Si(100)-(2×1):H with one H on each dimer atom, etch step (*Si)2(*SiH)SiH + NH3(g) → (*Si)2SiH(NH2) + *SiH2 (NH3 breaking the Si-Si dimer bond), 1.18 nm² surface cell | r²SCAN+rVV10 | length of the new Si-N bond in the product: 1.72 Å | length of the new Si-H bond in the product: 1.48 Å
amorphous phase of Al₃O₃N, one H2 molecule, at the bottleneck of one simulation cell, within a ring of 4 Al and 4 O, centered 1.89 Å from the nearest atom of the unperturbed glass, shortest contact H···O 1.96 Å | transition-state theory on r²SCAN+rVV10 (remark: not checked against measurements; a learned potential made the glass; bonds of the glass change; for the intact gas, which may also react with the glass; uncertain by an order of magnitude or more; a real film may be far more permeable) | log10 of the permeability in mol/(m s Pa) (that cell's, dilute gas, 25 °C): -57.9 | log10 of the permeability in mol/(m s Pa) (that cell's, dilute gas, 200 °C): -41.6 | log10 of the permeability in mol/(m s Pa) (that cell's, dilute gas, 400 °C): -33.4
one sodium atom on an unsupported, defect-free monolayer of 1T-HfS₂ | rev-vdW-DF2 on r²SCAN+rVV10 geometries (remark: the same calculation in r2SCAN+rVV10 missed its lab check; may not be converged) | energy relative to the free atom (at the transition state for passing through): 2.59 eV
amorphous phase of HfSiO₄, reaction Hf-O + NH3 → Hf-NH2 + H-O of one molecule with one Hf-O bond, at one 1.97 Å bond selected for low transition-state and product energies, attacked Hf coordinated by 6 O, leaving O by 2 Hf, Hf–O–Hf angle 107° | PBE0-D3(BJ) on r²SCAN+rVV10 geometries (remark: a learned potential made the glass) | theoretical gap of the cell at Γ (before the molecule comes): 6.72 eV | theoretical gap of the cell at Γ (with the molecule beside it, before it reacts): 6.84 eV
amorphous Al₂O₃ bearing 7.2 fluorine atoms per square nanometer, C atom (bonded to 3 H and C) of intact adsorbed EtSH, adsorbate coverage of 0.90 per nm² | HSE06 ΔSCF on r²SCAN+rVV10 geometries (remark: its lab check passed, but had no case like this; one small patch, and a learned potential made the glass; the surface is metastable, as it has a lower form; a bond of the surface opens) | core-level C 1s binding energy (from the vacuum level of the adsorbate-free surface, calibrated to one measured line): 291.29 eV
gas-phase oxidative addition of H₂ to Pt(CH₃)₂(CO) to form PtH₂(CH₃)₂(CO) | transition-state theory with Eckart tunneling on r²SCAN-D4//ωB97X-D3(BJ) (remark: the same calculation in ωB97M-V missed its lab check on rates; needs a change of spin, so may be far slower; may be far slower at low pressure; a path in another spin may be far faster; strong spin-orbit coupling is left out) | log10 of the rate constant in cm³ molecule⁻¹ s⁻¹ (100 °C, triplet path, high-pressure limit): -34.9 | log10 of the rate constant in cm³ molecule⁻¹ s⁻¹ (200 °C, triplet path, high-pressure limit): -29.9 | log10 of the rate constant in cm³ molecule⁻¹ s⁻¹ (300 °C, triplet path, high-pressure limit): -26.6 | log10 of the rate constant in cm³ molecule⁻¹ s⁻¹ (400 °C, triplet path, high-pressure limit): -24.2
the gas-phase reaction BaEt2 → BaHEt + C2H4 | transition-state theory on CCSD(T)//PBE0-D3(BJ) (remark: not checked against measurements; the saddle lies below the separated products) | log10 of the high-pressure rate constant in s⁻¹ (200 °C): 4.5 | log10 of the high-pressure rate constant in s⁻¹ (300 °C): 6.0 | log10 of the high-pressure rate constant in s⁻¹ (400 °C): 7.2
CH₃OH(a) → CH₃(a) + OH(a) on the cobalt (0001) surface | rev-vdW-DF2 (remark: not checked against measurements) | reaction energy (each species adsorbed separately): -0.97 eV
gas-phase reaction SbH2(NHMe) → SbH3 + HN=CH2 | PBE0-D3(BJ) | magnitude of the transition state's imaginary frequency: 856 cm-1 | C-H distance in the transition state (breaking bond): 2.065 Å | Sb-N distance in the transition state (breaking bond): 2.171 Å | Sb-H distance in the transition state (forming bond): 2.097 Å
the gas-phase dissociative ionization e⁻ + Ge(tBu)Cl3 → GeCl3 + tBu⁺ + 2 e⁻ | ωB97M-V//ωB97X-D3(BJ) (remark: not checked against measurements) | thermochemical threshold energy at 0 K: 9.73 eV
bare Mo(110), reaction Mo(PhEt)2 → C16H19Mo* + H* (by C-H scission; Mo(PhEt)2 = bis(ethylbenzene)molybdenum) at a full inhibitor layer of ethanol (bound by EtOH → C2H5O* + ½ H2; 5.9 per nm²), less one molecule per cell,, 1.54 nm² cell | r²SCAN+rVV10 (remark: not checked against measurements; an unconfirmed saddle; the inhibitors move aside, over an unknown barrier; the reference layer relaxed to a lower form) | transition-state energy (relative to the separated reactants): 0.25 eV | activation barrier (from the adsorbed state): 1.05 eV | shift of the transition-state energy by the inhibitor (inhibited less uninhibited surface, each at its best site): 3.77 eV
P-doped amorphous SiO2 (PSG) with eight Si atoms for every P atom (simulation cell Si₃₂P₄O₇₄), reaction P-O + HF → P-F + H-O of one molecule with one P-O bond, molecular precursor state at one 132° P–O–P bridge selected for a low transition state, bond to be broken 1.58 Å, 4 O on the attacked P, 2 P on the leaving O | r²SCAN+rVV10 (remark: the glass is a bond-switching model; other bonds change too; the molecule is no longer intact at the start) | Bader charge of the attacked P: 3.80 e | Bader charge of the leaving O: -1.53 e | Bader charge of the molecule's F: -0.82 e | Bader charge of the transferred H: 0.69 e